Computed values

single Cl atom inserted into amorphous Ru₈₀P₂₀, mean across simulation cells, at the energetically most favorable site by r²SCAN (remark: a most stable site has a host atom moved to another place, and a lower one may have been missed; a learned potential made the glass) -> distance from Cl to the nearest host atom 2.32 Å, coordination number of Cl 6